First-principles data

When Ti diffusion along the Σ19 (331)[1-10] symmetric tilt grain boundary in fcc Al is calculated with r2SCAN (remark: this method missed its lab check), the energy of the substitutional Ti above the most stable state of Ti there is 0.00 eV, the energy of the pair of substitutional Ti and a vacancy on Al sites above the most stable state of Ti there is 0.51 eV and the energy of the Ti interstitial or interstitialcy above the most stable state of Ti there is 0.43 eV.